Calculated properties

HSE06 gives Ti3TaNb2GeSi2 (space group Amm2) a density of states N(E) averaged over approximately E_F ± 0.4 eV of 0.560 states/eV per atom. SOGGA predicts that NbRh (space group #51) has a density of states N(E) averaged over approximately E_F ± 0.4 eV of 0.873 states/eV per atom. LDA gives CoAuAgIn (space group I-4m2) (at 6 GPa) a density of states N(E) averaged over approximately E_F ± 0.4 eV of 0.788 states/eV per atom and a maximum site-projected spin moment of 0.914 μB. r2SCAN predicts that CoFe7B4 (space group #38) has a density of states N(E) averaged over approximately E_F ± 0.4 eV of 0.499 states/eV per atom, a spin polarisation near the Fermi level of -41.52 % and a maximum site-projected spin moment of 2.482 μB.